{"formula": "amorphous InGaZnO₄", "case": "Zn atom (neighbours O at 1.93, 1.97, 1.99 and 2.07 Å; H at 1.81 Å; nearest metal Zn at 2.80 Å; 1.81 Å from the defect) at an O vacancy holding two H (charge +1; as two H on metals; the missing O was bonded to 1 Ga and 3 Zn; nearest metals Zn at 1.8 Å, Zn at 1.9 Å, Zn at 2.6 Å, Ga at 3.1 Å and In at 3.4 Å)", "xc": "r2SCAN meta-GGA", "remark": "a learned potential made the glass; the structure isn't a minimum in HSE06; the isotropic part lacks core polarization; this form is never the stable one in HSE06", "isotropic ⁶⁷Zn hyperfine coupling [MHz]": -40.1, "principal ⁶⁷Zn hyperfine value (smallest in size) [MHz]": -28.1, "principal ⁶⁷Zn hyperfine value (middle in size) [MHz]": -37.9, "principal ⁶⁷Zn hyperfine value (largest in size) [MHz]": -54.2}
{"formula": "amorphous multicomponent oxide with In, Ga and Zn cations in a mole ratio of 2:1:1", "case": "Zn atom (neighbours O at 1.87, 1.93 and 2.04 Å; nearest metal Zn at 2.68 Å; 1.93 Å from the defect) at an O vacancy (charge +1; the missing O was bonded to 2 In and 2 Zn; nearest metals Zn at 1.8 Å, Zn at 1.9 Å, In at 2.0 Å, In at 2.4 Å and Ga at 3.7 Å)", "xc": "r2SCAN meta-GGA", "remark": "not checked against measurements; a learned potential made the glass; it may ionize in a larger cell; the isotropic part lacks core polarization; this form is never the stable one in HSE06", "isotropic ⁶⁷Zn hyperfine coupling [MHz]": 102, "principal ⁶⁷Zn hyperfine value (smallest in size) [MHz]": 95.0, "principal ⁶⁷Zn hyperfine value (middle in size) [MHz]": 100, "principal ⁶⁷Zn hyperfine value (largest in size) [MHz]": 109}
{"formula": "a-In-Zn-O (cation ratio In:Zn = 1:2)", "case": "Zn atom (neighbours O at 1.90, 1.90, 2.00 and 2.05 Å; nearest metal Zn at 2.54 Å; 3.83 Å from the defect) at interstitial H (charge 0; as H on metal; nearest metals Zn at 2.2 Å, In at 2.5 Å, In at 2.6 Å, In at 2.9 Å and Zn at 3.0 Å)", "xc": "LAK on r²SCAN geometries", "remark": "a learned potential made the glass; the structure isn't a minimum in HSE06; the isotropic part lacks core polarization; this form is never the stable one in HSE06", "isotropic ⁶⁷Zn hyperfine coupling [MHz]": 6.5, "principal ⁶⁷Zn hyperfine value (smallest in size) [MHz]": 5.3, "principal ⁶⁷Zn hyperfine value (middle in size) [MHz]": 5.6, "principal ⁶⁷Zn hyperfine value (largest in size) [MHz]": 8.5}
{"formula": "amorphous multicomponent oxide with In, Ga and Zn cations in a mole ratio of 1:3:6", "case": "metal with the most spin at an O vacancy (charge +1)", "xc": "r2SCAN meta-GGA", "remark": "not checked against measurements; a learned potential made the glass; the isotropic part lacks core polarization; such forms are almost never the stable ones; some sites may ionize in a larger cell", "isotropic ⁶⁷Zn hyperfine coupling (mean over 10 sites where that is Zn) [MHz]": 315, "isotropic ⁶⁷Zn hyperfine coupling (lowest of 10 sites where that is Zn) [MHz]": 168, "isotropic ⁶⁷Zn hyperfine coupling (highest of 10 sites where that is Zn) [MHz]": 497, "scatter (1σ) of the isotropic ⁶⁷Zn hyperfine coupling (over 10 sites where that is Zn) [MHz]": 112}
{"formula": "a-Ga-Zn-O (cation ratio Ga:Zn = 1:5)", "case": "Zn atom (neighbours O at 1.94, 1.96, 1.99 and 2.11 Å; nearest metal Zn at 2.89 Å; 3.43 Å from the defect) at interstitial H (charge 0; as H on metal; nearest metals Zn at 1.7 Å, Zn at 1.7 Å, Ga at 2.9 Å, Zn at 3.0 Å and Zn at 3.1 Å)", "xc": "r2SCAN meta-GGA", "remark": "a learned potential made the glass; the structure isn't a minimum in HSE06; the isotropic part lacks core polarization; this form is never the stable one in HSE06", "isotropic ⁶⁷Zn hyperfine coupling [MHz]": -9.2, "principal ⁶⁷Zn hyperfine value (smallest in size) [MHz]": -8.0, "principal ⁶⁷Zn hyperfine value (middle in size) [MHz]": -8.7, "principal ⁶⁷Zn hyperfine value (largest in size) [MHz]": -11.0}
{"formula": "a-Ga-Zn-O (cation ratio Ga:Zn = 5:1)", "case": "Zn atom (neighbours O at 1.89, 1.92 and 1.97 Å; nearest metal Ga at 2.91 Å; 2.0 Å from the defect) at an O vacancy holding one H (charge 0; as H on metal; the missing O was bonded to 2 Ga and 1 Zn; nearest metals Ga at 1.8 Å, Zn at 2.0 Å, Ga at 2.2 Å, Ga at 2.6 Å and Ga at 2.8 Å)", "xc": "r2SCAN meta-GGA", "remark": "not checked against measurements; a learned potential made the glass; the isotropic part lacks core polarization; this form is never the stable one in HSE06", "isotropic ⁶⁷Zn hyperfine coupling [MHz]": 141, "principal ⁶⁷Zn hyperfine value (smallest in size) [MHz]": 134, "principal ⁶⁷Zn hyperfine value (middle in size) [MHz]": 134, "principal ⁶⁷Zn hyperfine value (largest in size) [MHz]": 156}
{"formula": "amorphous multicomponent oxide with In, Ga and Zn cations in a mole ratio of 1:1:4", "case": "Zn atom (neighbours O at 1.97, 1.99, 2.00 and 2.02 Å; nearest metal Zn at 2.80 Å; 4.6 Å from the defect) at an O vacancy (charge +1; the missing O was bonded to 1 Ga and 2 Zn; nearest metals Ga at 1.7 Å, Zn at 1.9 Å, Zn at 2.8 Å, Ga at 3.3 Å and Zn at 3.4 Å)", "xc": "HSE06 on r²SCAN geometries", "remark": "not checked against measurements; a learned potential made the glass; the isotropic part lacks core polarization; this form is never the stable one in HSE06", "isotropic ⁶⁷Zn hyperfine coupling [MHz]": 5.2, "principal ⁶⁷Zn hyperfine value (smallest in size) [MHz]": 4.8, "principal ⁶⁷Zn hyperfine value (middle in size) [MHz]": 4.9, "principal ⁶⁷Zn hyperfine value (largest in size) [MHz]": 5.8}
{"formula": "a-Ga-Zn-O (cation ratio Ga:Zn = 1:1)", "case": "Zn atom (neighbours O at 1.86, 1.92 and 1.97 Å; nearest metal Zn at 2.84 Å; 1.97 Å from the defect) at an O vacancy (charge +1; the missing O was bonded to 1 Ga and 3 Zn; nearest metals Zn at 1.9 Å, Zn at 2.0 Å, Zn at 2.1 Å, Ga at 2.1 Å and Ga at 3.2 Å)", "xc": "HSE06 on r²SCAN geometries", "remark": "not checked against measurements; a learned potential made the glass; the isotropic part lacks core polarization; this form is never the stable one in HSE06", "isotropic ⁶⁷Zn hyperfine coupling [MHz]": 45.5, "principal ⁶⁷Zn hyperfine value (smallest in size) [MHz]": 39.8, "principal ⁶⁷Zn hyperfine value (middle in size) [MHz]": 42.6, "principal ⁶⁷Zn hyperfine value (largest in size) [MHz]": 54.0}
{"formula": "amorphous multicomponent oxide with In, Ga and Zn cations in a mole ratio of 1:3:2", "case": "Zn atom (neighbours O at 1.94, 1.97, 1.98 and 2.07 Å; nearest metal Ga at 2.94 Å; 4.92 Å from the defect) at an O vacancy (charge +1; the missing O was bonded to 1 In and 2 Ga; nearest metals Ga at 1.8 Å, Ga at 1.8 Å, In at 2.5 Å, Ga at 3.0 Å and Zn at 3.2 Å)", "xc": "HSE06 on r²SCAN geometries", "remark": "not checked against measurements; a learned potential made the glass; the isotropic part lacks core polarization; this form is never the stable one in HSE06", "isotropic ⁶⁷Zn hyperfine coupling [MHz]": 11.5, "principal ⁶⁷Zn hyperfine value (smallest in size) [MHz]": 10.7, "principal ⁶⁷Zn hyperfine value (middle in size) [MHz]": 10.9, "principal ⁶⁷Zn hyperfine value (largest in size) [MHz]": 12.9}
{"formula": "a-In-Zn-O (cation ratio In:Zn = 1:3)", "case": "Zn atom (neighbours O at 1.93, 1.94, 2.00 and 2.04 Å; nearest metal Zn at 2.99 Å; 4.14 Å from the defect) at an O vacancy holding two H (charge +1; as two H on metals; the missing O was bonded to 4 Zn; nearest metals Zn at 1.7 Å, Zn at 2.0 Å, Zn at 2.5 Å, Zn at 3.2 Å and Zn at 3.5 Å)", "xc": "HSE06 on r²SCAN geometries", "remark": "a learned potential made the glass; the structure isn't a minimum in HSE06; the isotropic part lacks core polarization; this form is never the stable one in HSE06", "isotropic ⁶⁷Zn hyperfine coupling [MHz]": -15.5, "principal ⁶⁷Zn hyperfine value (smallest in size) [MHz]": -12.3, "principal ⁶⁷Zn hyperfine value (middle in size) [MHz]": -15.9, "principal ⁶⁷Zn hyperfine value (largest in size) [MHz]": -18.4}
{"formula": "amorphous multicomponent oxide with In, Ga and Zn cations in a mole ratio of 3:1:2", "case": "Zn atom (neighbours O at 1.96, 1.98, 2.02, 2.07 and 2.45 Å; nearest metal Ga at 2.93 Å; 2.88 Å from the defect) at interstitial H (charge 0; as H on metal; nearest metals Zn at 1.7 Å, In at 1.9 Å, In at 2.8 Å, Zn at 2.9 Å and Zn at 3.0 Å)", "xc": "r2SCAN meta-GGA", "remark": "a learned potential made the glass; the structure isn't a minimum in HSE06; the isotropic part lacks core polarization; this form is never the stable one in HSE06", "isotropic ⁶⁷Zn hyperfine coupling [MHz]": -11.9, "principal ⁶⁷Zn hyperfine value (smallest in size) [MHz]": -10.9, "principal ⁶⁷Zn hyperfine value (middle in size) [MHz]": -11.7, "principal ⁶⁷Zn hyperfine value (largest in size) [MHz]": -13.3}
{"formula": "amorphous multicomponent oxide with In, Ga and Zn cations in a mole ratio of 2:2:1", "case": "Zn atom (neighbours O at 1.98, 2.00, 2.01 and 2.19 Å; H at 1.66 Å; nearest metal Ga at 3.02 Å; 1.66 Å from the defect) at interstitial H (charge 0; as H on metal; nearest metals Zn at 1.7 Å, Ga at 1.9 Å, In at 2.9 Å, Ga at 3.1 Å and In at 3.1 Å)", "xc": "r2SCAN meta-GGA", "remark": "a learned potential made the glass; the structure isn't a minimum in HSE06; the isotropic part lacks core polarization; this form is never the stable one in HSE06", "isotropic ⁶⁷Zn hyperfine coupling [MHz]": -23.8, "principal ⁶⁷Zn hyperfine value (smallest in size) [MHz]": -0.1, "principal ⁶⁷Zn hyperfine value (middle in size) [MHz]": -34.2, "principal ⁶⁷Zn hyperfine value (largest in size) [MHz]": -37.0}
{"formula": "a-Ga-Zn-O (cation ratio Ga:Zn = 1:2)", "case": "Zn atom (neighbours O at 1.85, 1.94, 1.96 and 2.06 Å; nearest metal Zn at 2.75 Å; 4.87 Å from the defect) at an O vacancy holding one H (charge 0; as H on metal; the missing O was bonded to 2 Ga and 1 Zn; nearest metals Zn at 1.6 Å, Ga at 1.8 Å, Zn at 3.0 Å, Ga at 3.0 Å and Zn at 3.4 Å)", "xc": "HSE06 on r²SCAN geometries", "remark": "not checked against measurements; a learned potential made the glass; the isotropic part lacks core polarization; this form is never the stable one in HSE06", "isotropic ⁶⁷Zn hyperfine coupling [MHz]": -5.8, "principal ⁶⁷Zn hyperfine value (smallest in size) [MHz]": -5.3, "principal ⁶⁷Zn hyperfine value (middle in size) [MHz]": -5.9, "principal ⁶⁷Zn hyperfine value (largest in size) [MHz]": -6.3}
{"formula": "amorphous In-Ga-Zn oxide (In:Ga:Zn = 1:1:2)", "case": "Zn atom (neighbours O at 1.94, 1.95 and 1.99 Å; nearest metal Zn at 2.85 Å; 1.87 Å from the defect) at an O vacancy (charge +1; the missing O was bonded to 1 In, 1 Ga and 2 Zn; nearest metals Zn at 1.9 Å, Zn at 1.9 Å, In at 2.2 Å, Ga at 2.9 Å and Ga at 3.6 Å)", "xc": "r2SCAN meta-GGA", "remark": "not checked against measurements; a learned potential made the glass; it may ionize in a larger cell; the isotropic part lacks core polarization; this form is never the stable one in HSE06", "isotropic ⁶⁷Zn hyperfine coupling [MHz]": 177, "principal ⁶⁷Zn hyperfine value (smallest in size) [MHz]": 169, "principal ⁶⁷Zn hyperfine value (middle in size) [MHz]": 170, "principal ⁶⁷Zn hyperfine value (largest in size) [MHz]": 193}
{"formula": "a-Ga-Zn-O (cation ratio Ga:Zn = 2:1)", "case": "Zn atom (neighbours O at 1.93, 1.94, 1.96 and 1.99 Å; nearest metal Ga at 3.02 Å; 4.93 Å from the defect) at an O vacancy (charge +1; the missing O was bonded to 2 Ga and 2 Zn; nearest metals Ga at 2.2 Å, Ga at 2.3 Å, Zn at 2.4 Å, Zn at 2.6 Å and Ga at 3.5 Å)", "xc": "LAK on r²SCAN geometries", "remark": "not checked against measurements; a learned potential made the glass; the isotropic part lacks core polarization; this form is never the stable one in HSE06", "isotropic ⁶⁷Zn hyperfine coupling [MHz]": 9.0, "principal ⁶⁷Zn hyperfine value (smallest in size) [MHz]": 8.4, "principal ⁶⁷Zn hyperfine value (middle in size) [MHz]": 8.5, "principal ⁶⁷Zn hyperfine value (largest in size) [MHz]": 10.1}
{"formula": "amorphous multicomponent oxide with In, Ga and Zn cations in a mole ratio of 1:2:1", "case": "Zn atom (neighbours O at 1.92, 1.94, 1.97 and 2.02 Å; nearest metal Zn at 2.93 Å; 4.67 Å from the defect) at an O vacancy (charge +1; the missing O was bonded to 3 Ga; nearest metals Ga at 1.7 Å, Ga at 2.7 Å, Ga at 3.2 Å, Zn at 3.3 Å and Zn at 3.4 Å)", "xc": "r2SCAN meta-GGA", "remark": "not checked against measurements; a learned potential made the glass; the isotropic part lacks core polarization; this form is never the stable one in HSE06", "isotropic ⁶⁷Zn hyperfine coupling [MHz]": 16.8, "principal ⁶⁷Zn hyperfine value (smallest in size) [MHz]": 16.1, "principal ⁶⁷Zn hyperfine value (middle in size) [MHz]": 16.3, "principal ⁶⁷Zn hyperfine value (largest in size) [MHz]": 18.1}
{"formula": "amorphous In-Ga-Zn oxide (In:Ga:Zn = 5:1:6)", "case": "Zn atom (neighbours O at 1.91, 1.91 and 2.05 Å; nearest metal Zn at 2.87 Å; 1.92 Å from the defect) with the most spin in its sphere at an O vacancy (charge +1; the missing O was bonded to 1 In and 2 Zn; nearest metals Zn at 1.9 Å, Zn at 1.9 Å, In at 2.3 Å, Zn at 2.8 Å and Zn at 3.1 Å)", "xc": "HSE06 on r²SCAN geometries", "remark": "not checked against measurements; a learned potential made the glass; it may ionize in a larger cell; the isotropic part lacks core polarization; this form is never the stable one in HSE06", "isotropic ⁶⁷Zn hyperfine coupling [MHz]": 165, "principal ⁶⁷Zn hyperfine value (smallest in size) [MHz]": 155, "principal ⁶⁷Zn hyperfine value (middle in size) [MHz]": 159, "principal ⁶⁷Zn hyperfine value (largest in size) [MHz]": 181}
{"formula": "amorphous multicomponent oxide with In, Ga and Zn cations in a mole ratio of 4:2:3", "case": "Zn atom (neighbours O at 1.90, 1.90 and 2.07 Å; nearest metal In at 2.89 Å; 2.14 Å from the defect) at an O vacancy (charge +1; the missing O was bonded to 1 In, 1 Ga and 1 Zn; nearest metals In at 1.5 Å, Zn at 2.1 Å, Zn at 2.8 Å, Ga at 3.2 Å and Ga at 3.4 Å)", "xc": "LAK on r²SCAN geometries", "remark": "not checked against measurements; a learned potential made the glass; the isotropic part lacks core polarization; this form is never the stable one in HSE06", "isotropic ⁶⁷Zn hyperfine coupling [MHz]": 45.2, "principal ⁶⁷Zn hyperfine value (smallest in size) [MHz]": 38.6, "principal ⁶⁷Zn hyperfine value (middle in size) [MHz]": 42.0, "principal ⁶⁷Zn hyperfine value (largest in size) [MHz]": 55.1}
{"formula": "a-In-Zn-O (cation ratio In:Zn = 1:5)", "case": "Zn atom (neighbours O at 1.96, 1.97, 2.06 and 2.31 Å; H at 1.73 Å; nearest metal Zn at 2.67 Å; 1.73 Å from the defect) at interstitial H (charge 0; as H on metal; nearest metals Zn at 1.7 Å, Zn at 1.7 Å, Zn at 2.6 Å, Zn at 2.8 Å and Zn at 2.9 Å)", "xc": "HSE06 on r²SCAN geometries", "remark": "a learned potential made the glass; the isotropic part lacks core polarization; this form is never the stable one in HSE06", "isotropic ⁶⁷Zn hyperfine coupling [MHz]": -33.2, "principal ⁶⁷Zn hyperfine value (smallest in size) [MHz]": -17.2, "principal ⁶⁷Zn hyperfine value (middle in size) [MHz]": -37.9, "principal ⁶⁷Zn hyperfine value (largest in size) [MHz]": -44.4}